V4S5Se2Te in P3m1, No. 156 / r2SCAN+D3(BJ) / magnetic moment per atom: 0.32 μB/atom
Fe2CoMn3 in P2/m, No. 10, under biaxial strain of -0.5% in the (010) plane / optB86b-vdW / magnetic moment per atom: 0.00 μB/atom